First-principles data

| formula | space group | functional | result |
|---|---|---|---|
| Zr3VIn2C2 | P3m1 | DFT-r2SCAN | shear modulus 87.9 GPa; Young's modulus 213 GPa; Poisson ratio 0.21; density 6.96 g/cm³; hydrostatic bulk modulus 122 GPa; universal anisotropy index 0.02 |
| RbPbIrCl6 | P-31c | r²SCAN+rVV10 | nearest neighbours (Ir–Cl) 2.36 Å; nearest neighbours (Pb–Cl) 2.90 Å; nearest neighbours (Rb–Cl) 3.20 Å |
| Li3Sc3TcO8 | R-3m | DFT-r2SCAN | volume 10.8 Å³ per atom |
| Ba3O2S | P-3m1 | DFT-r2SCAN | bulk over shear modulus 2.06; longitudinal sound speed 4.35 km/s; transverse sound speed 2.36 km/s; mean sound speed 2.64 km/s; Debye temperature 269 K; minimum lattice thermal conductivity 0.60 W/(m K) |
| FePd8 | I4/mmm | DFT-r2SCAN | unscreened plasma energy of free electrons 5.88 eV; lowest plasmon 7.96 eV; plasmonic quality −ε1/ε2 at 633 nm 0.81; sunlight absorbed by an opaque piece 27 %; daylight through a 10 nm film 19 %; width of hyperbolic range 0.00 eV |
| Zr2OsSi2 | P4/mbm | DFT-r2SCAN | interband ε2 (0.5 eV) 25; interband ε2 (0.75 eV) 21; interband ε2 (1 eV) 25; interband ε2 (1.25 eV) 26; interband ε2 (1.5 eV) 24; interband ε2 (2 eV) 23 |
| C28H40NiO2P2 | P-1 | DFT-HSE06 | calculated band gap 3.75 eV |
| CaLaNiSi | R3m | r²SCAN+rVV10 | shear modulus 13.3 GPa; Young's modulus 35.3 GPa; Poisson ratio 0.33; density 4.11 g/cm³; hydrostatic bulk modulus 33.1 GPa; universal anisotropy index 3.0 |
| Sr2O(CN2) | R-3m | DFT-r2SCAN | mean Bader charge (Sr) 1.58 e; mean Bader charge (C) 1.74 e; mean Bader charge (O) -1.54 e; mean Bader charge (N) -1.68 e |
| PuRh2Si2 | I4/mmm | DFT-r2SCAN | states at the Fermi level per eV per atom of its element (Pu 6d) 0.40; states at the Fermi level per eV per atom of its element (Pu 5f) 1.37; states at the Fermi level per eV per atom of its element (Rh 4d) 0.19; states at the Fermi level per eV per atom of its element (Si 3p) 0.14 |
| Cu2ZrTe3 | C2/m | r²SCAN+rVV10 | mean Bader charge (Cu) 0.11 e; mean Bader charge (Zr) 1.71 e; mean Bader charge (Te) -0.64 e |
| LaCuAu2 | C2/c | DFT-r2SCAN | permittivity at 633 nm (ε1) -0.42; permittivity at 633 nm (ε2) 17 |
| Pd3Sn2Ge | P21/m | DFT-r2SCAN | resistivity times mean free path along worst axis 31.7 ×10⁻¹⁶ Ω m² |
| PuSn2 | I41/amd | DFT-r2SCAN | mean Bader charge (Pu) 1.07 e; mean Bader charge (Sn) -0.54 e |
| YMnNiSi2 | I-4m2 | DFT-r2SCAN | mean field temperature 469 K; Curie Weiss temperature 469 K; magnon bandwidth 117 meV |
| SrCuN | C2/c | DFT-r2SCAN | shear modulus 33.8 GPa; Young's modulus 87.1 GPa; Poisson ratio 0.29; density 5.08 g/cm³; hydrostatic bulk modulus 68.3 GPa; universal anisotropy index 0.14 |